LDA gives SrRu2GeP (I4mm) a density of states within about 0.2 eV of the Fermi level of 0.451 states/eV per atom.

PBEsol+SOC predicts that KErTe2 (R-3m) has a density of states within about 0.2 eV of the Fermi level of 1.605 states/eV per atom, a largest spin moment on one atom of 2.466 μB and a largest orbital moment on one atom, in size of 3.876 μB.

HSE06 gives HfNi6Al (P-6m2) (fixed HfNi6Sn cell) a density of states within about 0.2 eV of the Fermi level of 0.265 states/eV per atom.

r²SCAN predicts that PtRhCuAl3 (Pmm2) has a density of states within about 0.2 eV of the Fermi level of 0.418 states/eV per atom, a Drude plasma energy (mean over directions) of 5.095 eV and a resistivity times mean free path, ρλ (mean over directions) of 12.29 10⁻¹⁶ Ω m².

WC gives TiNb2Mo3 (Amm2) a density of states within about 0.2 eV of the Fermi level of 0.999 states/eV per atom.

r²SCAN gives cadmium telluride (CdTe) (P6_3/mmc) a density of states within about 0.2 eV of the Fermi level of 0.212 states/eV per atom and a mean Fermi velocity of 3.880 10⁵ m/s.

r²SCAN gives InB4P3As2 (R3m) (P = 1.5 GPa) a density of states within about 0.2 eV of the Fermi level of 0.148 states/eV per atom.

LDA predicts that NbRh3 (Pm-3m) has a density of states within about 0.2 eV of the Fermi level of 0.548 states/eV per atom and a mean Fermi velocity of 5.441 10⁵ m/s.

optB88-vdW predicts that TaNb2Ti2N5 (P3m1) (on the lattice of TaNb2V2N5) has a density of states within about 0.2 eV of the Fermi level of 0.489 states/eV per atom.

r²SCAN predicts that Hf2ZrCN2 (I4/mmm) has a density of states within about 0.2 eV of the Fermi level of 0.228 states/eV per atom, a Drude plasma energy (mean over directions) of 6.360 eV, a Drude plasma energy (in the basal plane) of 7.166 eV, a Drude plasma energy (along c) of 4.317 eV, a resistivity times mean free path, ρλ (mean over directions) of 11.23 10⁻¹⁶ Ω m² and a resistivity times mean free path, ρλ (in the basal plane) of 9.038 10⁻¹⁶ Ω m².

BLYP gives BaAg2VS4 (I222) a density of states within about 0.2 eV of the Fermi level of 0.447 states/eV per atom, a spin polarisation near the Fermi level of 99.79 % and a largest spin moment on one atom of 1.024 μB.

optB86b-vdW predicts that BaMgPdCd (R3m) has a density of states within about 0.2 eV of the Fermi level of 0.602 states/eV per atom and a mean Fermi velocity of 5.137 10⁵ m/s.

r²SCAN predicts that Ba2Mn3As2O2 (I-4m2) has a density of states within about 0.2 eV of the Fermi level of 0.263 states/eV per atom, a spin polarisation near the Fermi level of -32.54 % and a largest spin moment on one atom of 4.149 μB.

HSE06 predicts that Ti5Rh4Al (P4/mmm) has a density of states within about 0.2 eV of the Fermi level of 0.790 states/eV per atom.

SCAN+rVV10 predicts that ZrTaMo2 (Fm-3m) has a density of states within about 0.2 eV of the Fermi level of 1.105 states/eV per atom and a mean Fermi velocity of 5.443 10⁵ m/s.

HSE06 predicts that NbV4W (F-43m) has a density of states within about 0.2 eV of the Fermi level of 0.209 states/eV per atom, a shear modulus (Hill average) of 91.27 GPa, a Young's modulus (Hill average) of 243.2 GPa, an elastic constant C11 of 361.6 GPa, an elastic constant C12 of 181.7 GPa and an elastic constant C44 of 92.13 GPa.

HSE06 predicts that Ir3Rh (Pm-3m) has a density of states within about 0.2 eV of the Fermi level of 0.802 states/eV per atom.

r²SCAN gives OsNi5 (Cmmm) a density of states within about 0.2 eV of the Fermi level of 1.317 states/eV per atom.

optB88-vdW gives ZrPt2Se4Te2 (P-3m1) a density of states within about 0.2 eV of the Fermi level of 0.302 states/eV per atom.

HISS predicts that NiAs-type ScTe (P63/mmc) (+2% biaxial strain in the (11-20) plane) has a density of states within about 0.2 eV of the Fermi level of 0.481 states/eV per atom, a mean Fermi velocity of 4.958 10⁵ m/s, an energy relative to the unstrained cell of 8.041 meV/atom and a mean in-plane stress, positive in tension of 2.503 GPa.

LAK predicts that MgAg3B (P6_3/mmc) (fixed MgRh3B cell) has a density of states within about 0.2 eV of the Fermi level of 0.184 states/eV per atom.

OFR2 gives CaAlAs (I4/mmm) a density of states within about 0.2 eV of the Fermi level of 0.494 states/eV per atom.

LDA gives PdRhIn2 (Fm-3m) (fixed PdNiIn2 cell) a density of states within about 0.2 eV of the Fermi level of 0.495 states/eV per atom and a mean Fermi velocity of 6.910 10⁵ m/s.

WC predicts that TaO (R-3m) has a density of states within about 0.2 eV of the Fermi level of 0.432 states/eV per atom and a mean Fermi velocity of 7.684 10⁵ m/s.